Computed values

La3AgSnS7 [P63] was studied in DFT-r2SCAN, where its average volume per atom equals 24.0 Å^3/atom. LiCuGa2Se4 [I-4] was studied in DFT-r2SCAN, where its heat of formation equals -0.81 eV/atom. Within BEEF-vdW, on RPBE's structures, the (100) surface of Rb2Ir3O8 [C2/m] (remark: relaxed again into space group P-1) is found to have an O adsorption energy (BEEF-vdW) of 2.54 eV. Within DFT-r2SCAN, ThCo<sub>2</sub>Al<sub>5</sub> [Immm] is found to have a heat of formation of -0.49 eV/atom. Experimentally, Cs3SnTe3 (monoclinic) has a density of 4.695 g/cm³ (single crystal, 223 K, calculated from lattice parameters, X-ray). Within r2SCAN+rVV10, Cs3SnTe3 [C2/c] is found to have a density of 4.67 g/cm³, a decomposition energy ΔE<sub>d</sub> (compound minus competing phases) of -102 meV/atom and a cohesive energy E<sub>c</sub> of 2.97 eV/atom. Within DFT-r2SCAN, ZrNi<sub>4</sub>Ge<sub>2</sub>(110) surface [P4<sub>2</sub>/mnm] (non-spin-polarized) is found to have a surface formation energy of 1.93 J m⁻². Within DFT-r2SCAN, Nd<sub>5</sub>Ir<sub>2</sub>(312) surface [C2/c] is found to have an E<sub>vac</sub> − E<sub>F</sub> of 2.91 eV. Within DFT-r2SCAN, the (02-21) surface of CoCu [R-3m] is found to have a surface formation energy of 2.16 J m⁻².